| compound | case | method | remark | result |
|---|---|---|---|---|
| aqueous oxidation of the Ge-Ge bond of GeH(GeH3)(SiH3)-GeH3 (a cluster model of SiGe) by HO2⁻ | +3 explicit H2O, 1 M etchant, 1-step oxidation | ωB97M-V/C-PCM//B3LYP-D4 | this method missed its lab check; probably too high, as this functional overestimates saddles with a long O-O bond; ωB97M-V's barriers for Ge and SiGe are far above those from measured etch rates | effective activation Gibbs energy at 25 °C (maximum rise above the lowest preceding minimum, reactants included) 116.7 kJ mol⁻¹; log10(k$_{Eyring}$/s⁻¹) per bond at 25 °C with 1 mol/L etchant -7.7 |
| aqueous cleavage of the Si-O bond of Si(OH)2-O in the ring Si(OH)2O(SiH2O)4 (a cluster model of SiO2) by water (helped by H3PO4) | associative attack at 1 molar etchant, with 3 more water molecules included explicitly | ωB97M-V/SMD//B3LYP-D4 | this method missed its lab check | effective activation Gibbs energy at 25 °C (maximum rise above the lowest preceding minimum, reactants included) 88.8 kJ mol⁻¹; log10(k$_{Eyring}$/s⁻¹) per bond at 25 °C with 1 mol/L etchant -2.8; log10 of the dilute-limit bimolecular TST rate constant per bond in M⁻¹ s⁻¹ at 25 °C -2.8 |
| the aqueous cleavage of the Si-O bond of SiF3-OAs(OH)2 (a cluster model of arsenic-doped oxide) by water | 3 further explicit waters, in pure water, associative path | r²SCAN-D4/SMD//B3LYP-D4 | this method missed its lab check | effective activation Gibbs energy at 25 °C (maximum rise above the lowest preceding minimum, reactants included) 22.1 kJ mol⁻¹; log10 of the Eyring rate constant per bond (s⁻¹) in pure water at 25 °C 8.9 |
| the aqueous cleavage of the Si-O bond of Si(OH)3-OSiH3 (a cluster model of SiO2) by water (helped by ethylenediamine) | 3 further explicit waters, etchant at 1 mol/L, associative path | ωB97M-V/SMD//B3LYP-D4 | this method missed its lab check | effective activation Gibbs energy at 25 °C (maximum rise above the lowest preceding minimum, reactants included) 48.8 kJ mol⁻¹; log10(k$_{Eyring}$/s⁻¹) per bond at 25 °C with 1 mol/L etchant 4.2; log10 of the dilute-limit bimolecular TST rate constant per bond in M⁻¹ s⁻¹ at 25 °C 4.2 |
| the aqueous cleavage of the Si-C bond of Si(CH3)3-CH3 (a cluster model of a low-k organosilicate) by water | 3 further explicit waters, in pure water, dissociative path | DLPNO-CCSD(T)/CBS//B3LYP-D4 plus ωB97M-V/SMD solvation | this method missed its lab check | effective activation Gibbs energy at 25 °C (maximum rise above the lowest preceding minimum, reactants included) 233.0 kJ mol⁻¹; log10 of the Eyring rate constant per bond (s⁻¹) in pure water at 25 °C -28.0 |
| aqueous Ge(GeH$_3$)$_2$F-H + HF$_2$⁻ reaction (Ge–H scission in a cluster model of Ge) | associative attack at 1 molar etchant, with 3 more water molecules included explicitly | LC-ωPBE-D3(BJ)/SMD//B3LYP-D4 | this method missed its lab check; ωB97M-V's barriers for Ge and SiGe are far above those from measured etch rates | effective activation Gibbs energy at 25 °C (maximum rise above the lowest preceding minimum, reactants included) 128.7 kJ mol⁻¹; log10(k$_{Eyring}$/s⁻¹) per bond at 25 °C with 1 mol/L etchant -9.7 |
| the aqueous cleavage of the Si-O bond of Si(OH)F2-OH by HF with H3O⁺ | 3 further explicit waters, etchant at 1 mol/L, its parts already together, an alternative to the lowest path found, associative path | ωB97M-V/C-PCM//B3LYP-D4 | this method missed its lab check | effective activation Gibbs energy at 25 °C (maximum rise above the lowest preceding minimum, reactants included) 56.3 kJ mol⁻¹ |
| aqueous cleavage of the Si-O bond of Si(OH)3-OCH3 (a cluster model of deposited SiO2) by water | model with 3 extra explicit waters, reacting associatively in pure water | r²SCAN-D4/SMD//B3LYP-D4 | this method missed its lab check | effective activation Gibbs energy at 25 °C (maximum rise above the lowest preceding minimum, reactants included) 74.1 kJ mol⁻¹; log10 of the Eyring rate constant per bond (s⁻¹) in pure water at 25 °C -0.2 |